According to DFT (r2SCAN), AlTa2ZrC2 (P63/mmc, No. 194) has a compression modulus of 209 GPa. According to DFT (r2SCAN), Y2NF (R-3m, No. 166) (remark: the magnetic order is undecided) has a maximum atomic magnetic moment μ_max of 0.16 μB, a magnetisation μ_0M of 0.00 T, an absolute spin polarisation at the Fermi level of 0.00 % and an E(lowest non-FM order) − E(FM) of -1.9 meV per magnetic atom. At the DFT (PBEsol) level, CdTe2 (Pnnm) shows an enthalpy of formation of -0.14 eV per atom. At the hybrid DFT (HSE06) level, TcZr3Y11NaO24 (P1, No. 1) shows a theoretical bandgap energy of 1.98 eV. According to DFT (r2SCAN), ReNb10InSr8Tl4O40 (P4/m, No. 83) has a mean atomic volume of 14.7 Å³ per atom. According to DFT (r2SCAN), the (103) facet of Y5SiSe4 (Immm, No. 71) has a γ_surf of 0.83 J m⁻². At the DFT (r2SCAN) level, the (111) facet of copper vanadium selenide (Fmm2, No. 42) (remark: may be polar) shows a γ_surf of 0.52 J m⁻². According to r²SCAN+rVV10, MgSc3N (Pm-3m, No. 221) has a magnetic moment per atom of 0.00 μ_B/atom. As measured, MgAl2O4 (spinel, Fd-3m) has a formation enthalpy of -552.8 kcal/mol (298 K). According to DFT (r2SCAN), MgAl2O4 (Imma) has an enthalpy of formation of -3.21 eV per atom. At the DFT-LDA level, Ag2Ba (P6/mmm, No. 191) shows a ρ of 7.24 g/cc and a N(E_F) of 0.35 per eV per atom. According to DFT (r2SCAN), ordered GeSe0.8S0.2 (Cm, No. 8) has a ρ of 5.04 g/cc and a cohesive energy E_c of 3.41 eV per atom. At the DFT (r2SCAN) level, Ir19Al17Si25 (I-4m2) shows an enthalpy of formation of -0.65 eV per atom.